Compound; Space group; Method; Remark; Result
double perovskite TaCrSr2O6; -; r2SCAN+U; -; saturation magnetisation μ_0M_s 0.00 T
ZrMnSr2O6; Fm-3m; r2SCAN+U; -; saturation magnetisation μ_0M_s 0.00 T
sarcopside-type Ni3P2O8; P2_1/c; r2SCAN+U+rVV10; -; "saturation magnetisation μ_0M_s 0.00 T; energy by which FM order is favored over the best competing order -7 meV per magnetic atom"
VTaO4; I4_1md; DFT-r2SCAN; -; "saturation magnetisation μ_0M_s 0.35 T; energy by which FM order is favored over the best competing order 10 meV per magnetic atom"
TiF3; C2/c; r2SCAN+U+rVV10; -; "saturation magnetisation μ_0M_s 0.23 T; energy by which FM order is favored over the best competing order 3 meV per magnetic atom"
ureyite (CrNaSi2O6); -; r2SCAN+U; the magnetic order is undecided; "saturation magnetisation μ_0M_s 0.33 T; energy by which FM order is favored over the best competing order 0.0 meV per magnetic atom"
IrMn; P-6m2; DFT-r2SCAN; -; "saturation magnetisation μ_0M_s 0.00 T; magnitude of the spin polarization at the Fermi level 0.00 %; energy by which FM order is favored over the best competing order -460 meV per magnetic atom"